Simulation summary

compound, symmetry, case, functional, result, measured
hexagonal GeSb4Te7, P-3m1, -, LDA, ΔE_f -0.11 eV/atom, "formation enthalpy = -135.32 kJ/mol (layered tetradymite-like, 298 K, silver-saturated, extrapolated from 455-505 K, EMF of galvanic cells)"
tetragonal Na2Al2SiSn, P4mm, -, revPBE, computed E_g 0.00 eV, -
trigonal Cd3MnAs2I2, P3m1, -, PBE, maximum site-projected spin moment 4.113 μ_B, -
NaTe2O6, Fd-3m, -, PBE, electronic DOS in a window of about ±0.4 eV centered on the Fermi energy 0.079 states/eV per atom, -
K4Na4SiGe3As8, C2, -2.4% biaxial strain in the (001) plane, PBE, maximum first-shell As–neighbour separation r_max 2.499 Å; out-of-plane strain normal to (001) 2.548 %, -
tetragonal V3C2F, P-4m2, -2.4% (001) biaxial strain, PBE, out-of-plane strain normal to (001) 1.898 %, -
Al2PAs, P-4m2, -, PBEsol0, computed E_g 2.60 eV, -
SnGe2Si3N8, Pm, -2.4% biaxial strain in the (001) plane, MACE-MPA-0 (machine-learned potential), volume 11.8 Å³/atom, -